Computed values

r2SCAN meta-GGA predicts that InAlBSb3 (space group Cm) has a formation energy of 0.12 eV/atom.

BLYP gives Mg5CaSe6 (space group P31m) (remark: doubtful: it includes the strain energy of another functional's geometry) a formation energy of -1.57 eV/atom.